Formula, Symmetry, Theory, Electron density-of-states effective mass [m_0], Electron effective density of states (Nc) at room temperature [per cm³], Energy separation between the two lowest conduction bands [eV], Effective mass of a hole (m*h) [m_0], mh* (DOS) [m_0], Nv at room temperature [per cm³]
LiPbAuS2, "P2/c, no. 13", r2SCAN, 0.33, 4.8e+18, 0.59, 0.55, 0.59, 1.1e+19
AcPdTaO6, "P-31c, no. 163", r2SCAN, 9.3, 7.2e+20, 0.00, 2.8, 5.9, 3.6e+20